Calculated properties

amorphous In-Zn-O with In:Zn = 5:1, O atom (neighbours In at 2.05 Å (which has 5 O), In at 2.21 Å (6 O), In at 2.21 Å (5 O)), defect-free quenched configuration #7, spectral broadening 1 eV, measured ZnO peak used as the energy calibration standard by r2SCAN with a full core hole (remark: not checked against measurements; a learned potential made the glass) -> O K-edge XAS peak cross-section (1st of 4 peaks) 1.04 Mb, maximum cross-section σ_max of O K-edge absorption peak 2 of 4 0.74 Mb, oxygen K-edge X-ray absorption cross section at peak 3 of 4 0.59 Mb, maximum cross-section of the 4th of 4 peaks in the O K-edge absorption spectrum 0.60 Mb
amorphous Ga-Zn-O with Ga:Zn = 2:1, O atom (of a hydroxyl; neighbours Ga at 1.92 Å (which has 4 O), Zn at 2.01 Å (4 O), Zn at 2.18 Å (4 O); H at 0.985 Å; 0.98 Å from the defect) at interstitial H (charge +1; as a hydroxyl; nearest metals Ga at 2.4 Å, Zn at 2.5 Å, Ga at 2.7 Å, Ga at 2.8 Å and Zn at 2.8 Å), smeared by 1 eV, energy axis anchored to the peak position measured for ZnO by LAK with a full core hole on r2SCAN geometries (remark: not checked against measurements; a learned potential made the glass) -> O K-edge XAS peak cross-section (1st of 2 peaks) 1.71 Mb, maximum cross-section σ_max of O K-edge absorption peak 2 of 2 0.78 Mb
a-InGaZnO4 (low density, 4.75 g/cc), O atom (neighbours Ga at 1.88 Å (which has 4 O), Ga at 1.91 Å (4 O), In at 2.29 Å (5 O); 2.28 Å from the defect) at an O vacancy (charge +2; the missing O was bonded to 2 In and 1 Ga; nearest metals In at 1.9 Å, In at 2.5 Å, Ga at 2.7 Å, Ga at 3.4 Å and In at 3.8 Å), smeared by 1 eV, energy axis anchored to the peak position measured for ZnO by r2SCAN with a full core hole (remark: not checked against measurements; a learned potential made the glass) -> O K-edge XAS peak cross-section (1st of 3 peaks) 0.95 Mb, maximum cross-section σ_max of O K-edge absorption peak 2 of 3 1.04 Mb, oxygen K-edge X-ray absorption cross section at peak 3 of 3 0.74 Mb
amorphous indium gallium zinc oxide with an atomic ratio of In:Ga:Zn = 10:1:1, O atom (neighbours In at 2.04 Å (which has 5 O), In at 2.11 Å (5 O), In at 2.14 Å (5 O); 2.62 Å from the defect) at an O vacancy (charge +2; the missing O was bonded to 4 In; nearest metals In at 2.1 Å, In at 2.4 Å, In at 2.4 Å, In at 2.7 Å and In at 3.6 Å), smeared by 1 eV, energy axis anchored to the peak position measured for ZnO by LAK with a full core hole on r2SCAN geometries (remark: not checked against measurements; a learned potential made the glass) -> O K-edge XAS peak cross-section (1st of 4 peaks) 0.82 Mb, maximum cross-section σ_max of O K-edge absorption peak 2 of 4 0.79 Mb, oxygen K-edge X-ray absorption cross section at peak 3 of 4 0.53 Mb, maximum cross-section of the 4th of 4 peaks in the O K-edge absorption spectrum 0.49 Mb
amorphous In-Zn-O with In:Zn = 2:1, O atom (neighbours In at 2.09 Å (which has 4 O), In at 2.15 Å (6 O), In at 2.16 Å (3 O); 2.3 Å from the defect) at an O vacancy (charge 0; the missing O was bonded to 2 In and 2 Zn; nearest metals In at 1.7 Å, Zn at 2.2 Å, In at 2.4 Å, Zn at 2.6 Å and Zn at 3.3 Å), smeared by 1 eV, energy axis anchored to the peak position measured for ZnO by r2SCAN with a full core hole (remark: not checked against measurements; a learned potential made the glass) -> O K-edge XAS peak cross-section (1st of 4 peaks) 1.10 Mb, maximum cross-section σ_max of O K-edge absorption peak 2 of 4 0.60 Mb, oxygen K-edge X-ray absorption cross section at peak 3 of 4 0.52 Mb, maximum cross-section of the 4th of 4 peaks in the O K-edge absorption spectrum 0.39 Mb
amorphous In-Ga-O with In:Ga = 1:5, O atom (neighbours Ga at 1.83 Å (which has 4 O), Ga at 1.87 Å (4 O), Ga at 1.89 Å (4 O)), defect-free quenched configuration #4, spectral broadening 1 eV, measured ZnO peak used as the energy calibration standard by r2SCAN with a full core hole (remark: not checked against measurements; a learned potential made the glass) -> O K-edge XAS peak cross-section (1st of 4 peaks) 1.58 Mb, maximum cross-section σ_max of O K-edge absorption peak 2 of 4 0.73 Mb, oxygen K-edge X-ray absorption cross section at peak 3 of 4 0.42 Mb, maximum cross-section of the 4th of 4 peaks in the O K-edge absorption spectrum 0.44 Mb
amorphous In-Zn oxide (In:Zn = 1:1), O atom (neighbours Zn at 1.94 Å (which has 4 O), Zn at 1.98 Å (5 O), In at 2.11 Å (5 O), In at 2.21 Å (6 O)), defect-free, quenched sample 6, 1 eV broadening, energy scale calibrated to ZnO's measured peak by r2SCAN with a full core hole (remark: not checked against measurements; a learned potential made the glass) -> O K-edge XAS peak cross-section (1st of 3 peaks) 1.15 Mb, maximum cross-section σ_max of O K-edge absorption peak 2 of 3 0.86 Mb, oxygen K-edge X-ray absorption cross section at peak 3 of 3 0.41 Mb
amorphous In-Ga-Zn oxide (In:Ga:Zn = 1:4:1), O atom (neighbours Ga at 1.80 Å (which has 4 O), Ga at 1.85 Å (4 O), In at 2.31 Å (6 O)), defect-free, quenched sample 6, 1 eV broadening, energy scale calibrated to ZnO's measured peak by r2SCAN with a full core hole (remark: not checked against measurements; a learned potential made the glass) -> O K-edge XAS peak cross-section (1st of 4 peaks) 0.98 Mb, maximum cross-section σ_max of O K-edge absorption peak 2 of 4 0.89 Mb, oxygen K-edge X-ray absorption cross section at peak 3 of 4 0.84 Mb, maximum cross-section of the 4th of 4 peaks in the O K-edge absorption spectrum 0.51 Mb
amorphous indium gallium zinc oxide with an atomic ratio of In:Ga:Zn = 3:2:1, O atom (neighbours Ga at 1.88 Å (which has 4 O), Ga at 1.93 Å (4 O), In at 2.13 Å (6 O); 1.45 Å from the defect) at an O vacancy (charge +2; the missing O was bonded to 1 In and 2 Ga; nearest metals Ga at 1.7 Å, In at 2.3 Å, Ga at 2.9 Å, Ga at 3.0 Å and In at 3.5 Å), smeared by 1 eV, energy axis anchored to the peak position measured for ZnO by r2SCAN with a full core hole (remark: not checked against measurements; a learned potential made the glass) -> O K-edge XAS peak cross-section (1st of 2 peaks) 1.34 Mb, maximum cross-section σ_max of O K-edge absorption peak 2 of 2 0.86 Mb
amorphous In-Zn-O with In:Zn = 1:2, O atom (neighbours Zn at 1.92 Å (which has 4 O), Zn at 1.96 Å (4 O), In at 2.05 Å (5 O), In at 2.40 Å (6 O)), defect-free quenched configuration #7, spectral broadening 1 eV, measured ZnO peak used as the energy calibration standard by LAK with a full core hole on r2SCAN geometries (remark: not checked against measurements; a learned potential made the glass) -> O K-edge XAS peak cross-section (1st of 3 peaks) 0.90 Mb, maximum cross-section σ_max of O K-edge absorption peak 2 of 3 0.77 Mb, oxygen K-edge X-ray absorption cross section at peak 3 of 3 0.51 Mb
amorphous In-Ga-Zn oxide (In:Ga:Zn = 2:1:3), O atom (neighbours Zn at 1.95 Å (which has 4 O), In at 2.12 Å (6 O), In at 2.22 Å (6 O), Zn at 2.26 Å (6 O)), defect-free, quenched sample 3, 1 eV broadening, energy scale calibrated to ZnO's measured peak by LAK with a full core hole on r2SCAN geometries (remark: not checked against measurements; a learned potential made the glass) -> O K-edge XAS peak cross-section (1st of 3 peaks) 0.98 Mb, maximum cross-section σ_max of O K-edge absorption peak 2 of 3 0.72 Mb, oxygen K-edge X-ray absorption cross section at peak 3 of 3 0.34 Mb
amorphous In-Ga-O with In:Ga = 1:1, O atom (neighbours Ga at 1.77 Å (which has 4 O), Ga at 1.79 Å (4 O)), defect-free quenched configuration #8, spectral broadening 1 eV, measured ZnO peak used as the energy calibration standard by r2SCAN with a full core hole (remark: not checked against measurements; a learned potential made the glass) -> O K-edge XAS peak cross-section (1st of 2 peaks) 0.89 Mb, maximum cross-section σ_max of O K-edge absorption peak 2 of 2 0.68 Mb
amorphous In-Ga-Zn oxide (In:Ga:Zn = 3:1:1), O atom (of a hydroxyl; neighbours In at 2.18 Å (which has 6 O), In at 2.21 Å (6 O), In at 2.44 Å (6 O); H at 0.994 Å; 0.99 Å from the defect) at interstitial H (charge +1; as a hydroxyl; nearest metals Zn at 2.2 Å, In at 2.4 Å, In at 2.6 Å, Ga at 2.6 Å and In at 2.9 Å), 1 eV broadening, energy scale calibrated to ZnO's measured peak by LAK with a full core hole on r2SCAN geometries (remark: not checked against measurements; a learned potential made the glass) -> O K-edge XAS peak cross-section (1st of 3 peaks) 0.86 Mb, maximum cross-section σ_max of O K-edge absorption peak 2 of 3 1.21 Mb, oxygen K-edge X-ray absorption cross section at peak 3 of 3 0.41 Mb
amorphous indium gallium zinc oxide with an atomic ratio of In:Ga:Zn = 1:1:2, O atom (neighbours Ga at 1.86 Å (which has 4 O), Zn at 1.97 Å (4 O), In at 2.15 Å (5 O), Zn at 2.31 Å (5 O)), defect-free quenched configuration #5, spectral broadening 1 eV, measured ZnO peak used as the energy calibration standard by r2SCAN with a full core hole (remark: not checked against measurements; a learned potential made the glass) -> O K-edge XAS peak cross-section (1st of 2 peaks) 1.06 Mb, maximum cross-section σ_max of O K-edge absorption peak 2 of 2 0.95 Mb
amorphous indium gallium zinc oxide with an atomic ratio of In:Ga:Zn = 2:1:2, O atom (neighbours Zn at 2.01 Å (which has 4 O), Ga at 2.17 Å (5 O), In at 2.18 Å (6 O), In at 2.27 Å (6 O)), defect-free quenched configuration #5, spectral broadening 1 eV, measured ZnO peak used as the energy calibration standard by LAK with a full core hole on r2SCAN geometries (remark: not checked against measurements; a learned potential made the glass) -> O K-edge XAS peak cross-section (1st of 3 peaks) 1.10 Mb, maximum cross-section σ_max of O K-edge absorption peak 2 of 3 0.67 Mb, oxygen K-edge X-ray absorption cross section at peak 3 of 3 0.30 Mb
amorphous Ga-Zn oxide (Ga:Zn = 1:1), O atom (neighbours Ga at 1.85 Å (which has 4 O), Ga at 1.96 Å (5 O), Zn at 2.01 Å (4 O), Ga at 2.18 Å (5 O)), defect-free, quenched sample 5, 1 eV broadening, energy scale calibrated to ZnO's measured peak by LAK with a full core hole on r2SCAN geometries (remark: not checked against measurements; a learned potential made the glass) -> O K-edge XAS peak cross-section (1st of 2 peaks) 1.01 Mb, maximum cross-section σ_max of O K-edge absorption peak 2 of 2 1.00 Mb
amorphous Ga-Zn-O with Ga:Zn = 5:1, O atom (neighbours Ga at 1.88 Å (which has 4 O), Ga at 1.88 Å (5 O), Ga at 2.05 Å (6 O)), lower-energy rearrangement of defect-free quenched sample 2, with a broadening of 1 eV, photon energies calibrated to the peak measured for ZnO by r2SCAN with a full core hole (remark: not checked against measurements; a learned potential made the glass) -> O K-edge XAS peak cross-section (1st of 2 peaks) 1.10 Mb, maximum cross-section σ_max of O K-edge absorption peak 2 of 2 0.92 Mb
amorphous Ga-Zn-O with Ga:Zn = 1:5, O atom (neighbours Zn at 1.95 Å (which has 4 O), Zn at 1.97 Å (4 O), Zn at 1.97 Å (4 O), Zn at 2.00 Å (4 O)), defect-free quenched configuration #2, spectral broadening 1 eV, measured ZnO peak used as the energy calibration standard by r2SCAN with a full core hole (remark: not checked against measurements; a learned potential made the glass) -> O K-edge XAS peak cross-section (1st of 2 peaks) 1.35 Mb, maximum cross-section σ_max of O K-edge absorption peak 2 of 2 0.45 Mb
amorphous indium gallium zinc oxide with an atomic ratio of In:Ga:Zn = 1:3:6, O atom (neighbours Ga at 1.80 Å (which has 4 O), Zn at 1.91 Å (4 O), Zn at 1.92 Å (4 O)), defect-free quenched configuration #6, spectral broadening 1 eV, measured ZnO peak used as the energy calibration standard by r2SCAN with a full core hole (remark: not checked against measurements; a learned potential made the glass) -> O K-edge XAS peak cross-section (1st of 4 peaks) 1.14 Mb, maximum cross-section σ_max of O K-edge absorption peak 2 of 4 0.97 Mb, oxygen K-edge X-ray absorption cross section at peak 3 of 4 0.56 Mb, maximum cross-section of the 4th of 4 peaks in the O K-edge absorption spectrum 0.52 Mb
amorphous indium gallium zinc oxide with an atomic ratio of In:Ga:Zn = 2:3:1, O atom (of a hydroxyl; neighbours In at 2.23 Å (which has 6 O), In at 2.26 Å (5 O), In at 2.40 Å (6 O); H at 0.984 Å; 0.98 Å from the defect) at interstitial H (charge +1; as a hydroxyl; nearest metals Ga at 2.5 Å, In at 2.6 Å, In at 2.6 Å, In at 2.8 Å and Zn at 3.2 Å), smeared by 1 eV, energy axis anchored to the peak position measured for ZnO by r2SCAN with half a core hole (remark: not checked against measurements; a learned potential made the glass; includes a lasting rearrangement of the glass) -> O K-edge XAS peak cross-section (1st of 2 peaks) 0.89 Mb, maximum cross-section σ_max of O K-edge absorption peak 2 of 2 1.63 Mb
amorphous indium gallium zinc oxide with an atomic ratio of In:Ga:Zn = 5:1:6, O atom (neighbours Zn at 1.96 Å (which has 5 O), In at 2.09 Å (5 O), In at 2.14 Å (5 O), In at 2.40 Å (6 O)), lower-energy rearrangement of defect-free quenched sample 7, with a broadening of 1 eV, photon energies calibrated to the peak measured for ZnO by LAK with a full core hole on r2SCAN geometries (remark: not checked against measurements; a learned potential made the glass) -> O K-edge XAS peak cross-section (1st of 5 peaks) 0.72 Mb, maximum cross-section σ_max of O K-edge absorption peak 2 of 5 0.75 Mb, oxygen K-edge X-ray absorption cross section at peak 3 of 5 0.60 Mb, maximum cross-section of the 4th of 5 peaks in the O K-edge absorption spectrum 0.44 Mb, maximum cross-section of the 5th of 5 peaks in the O K-edge absorption spectrum 0.35 Mb
amorphous In-Ga-O with In:Ga = 1:2, O atom (neighbours Ga at 1.90 Å (which has 5 O), In at 2.04 Å (6 O), In at 2.07 Å (5 O); 3.62 Å from the defect) at an O vacancy (charge 0; the missing O was bonded to 1 In and 2 Ga; nearest metals Ga at 1.4 Å, Ga at 2.0 Å, In at 2.1 Å, Ga at 3.4 Å and Ga at 3.4 Å), smeared by 1 eV, energy axis anchored to the peak position measured for ZnO by LAK with a full core hole on r2SCAN geometries (remark: not checked against measurements; a learned potential made the glass) -> O K-edge XAS peak cross-section (1st of 2 peaks) 0.69 Mb, maximum cross-section σ_max of O K-edge absorption peak 2 of 2 1.07 Mb
amorphous In-Ga-O with In:Ga = 3:1, O atom (neighbours Ga at 1.85 Å (which has 4 O), In at 2.08 Å (6 O), In at 2.16 Å (6 O)), defect-free quenched configuration #6, spectral broadening 1 eV, measured ZnO peak used as the energy calibration standard by r2SCAN with half a core hole (remark: not checked against measurements; a learned potential made the glass) -> O K-edge XAS peak cross-section (1st of 2 peaks) 1.14 Mb, maximum cross-section σ_max of O K-edge absorption peak 2 of 2 1.14 Mb
amorphous In-Zn-O with In:Zn = 1:5, O atom (neighbours Zn at 1.88 Å (which has 3 O), Zn at 1.90 Å (4 O), Zn at 1.92 Å (4 O); 3.35 Å from the defect) at an O vacancy (charge 0; the missing O was bonded to 4 Zn; nearest metals Zn at 1.6 Å, Zn at 1.7 Å, Zn at 1.8 Å, Zn at 2.0 Å and Zn at 3.4 Å), smeared by 1 eV, energy axis anchored to the peak position measured for ZnO by r2SCAN with a full core hole (remark: not checked against measurements; a learned potential made the glass) -> O K-edge XAS peak cross-section (1st of 4 peaks) 0.69 Mb, maximum cross-section σ_max of O K-edge absorption peak 2 of 4 0.83 Mb, oxygen K-edge X-ray absorption cross section at peak 3 of 4 0.42 Mb, maximum cross-section of the 4th of 4 peaks in the O K-edge absorption spectrum 0.42 Mb
amorphous indium gallium zinc oxide with an atomic ratio of In:Ga:Zn = 5:1:3, O atom (neighbours Zn at 1.92 Å (which has 4 O), Zn at 2.06 Å (4 O), In at 2.13 Å (5 O), In at 2.37 Å (6 O); 2.03 Å from the defect) at an O vacancy (charge +2; the missing O was bonded to 1 In and 3 Zn; nearest metals Zn at 2.2 Å, In at 2.2 Å, Zn at 2.3 Å, Zn at 2.3 Å and In at 2.8 Å), smeared by 1 eV, energy axis anchored to the peak position measured for ZnO by r2SCAN with half a core hole (remark: not checked against measurements; a learned potential made the glass) -> O K-edge XAS peak cross-section (1st of 4 peaks) 1.15 Mb, maximum cross-section σ_max of O K-edge absorption peak 2 of 4 1.07 Mb, oxygen K-edge X-ray absorption cross section at peak 3 of 4 0.67 Mb, maximum cross-section of the 4th of 4 peaks in the O K-edge absorption spectrum 0.43 Mb
amorphous indium gallium zinc oxide with an atomic ratio of In:Ga:Zn = 2:2:1, O atom (neighbours Zn at 1.94 Å (which has 4 O), Zn at 1.97 Å (5 O), In at 2.04 Å (6 O)), defect-free quenched configuration #8, spectral broadening 1 eV, measured ZnO peak used as the energy calibration standard by r2SCAN with a full core hole (remark: not checked against measurements; a learned potential made the glass) -> O K-edge XAS peak cross-section (1st of 6 peaks) 0.82 Mb, maximum cross-section σ_max of O K-edge absorption peak 2 of 6 0.76 Mb, oxygen K-edge X-ray absorption cross section at peak 3 of 6 0.63 Mb, maximum cross-section of the 4th of 6 peaks in the O K-edge absorption spectrum 0.64 Mb, maximum cross-section of the 5th of 6 peaks in the O K-edge absorption spectrum 0.49 Mb, maximum cross-section of the 6th of 6 peaks in the O K-edge absorption spectrum 0.43 Mb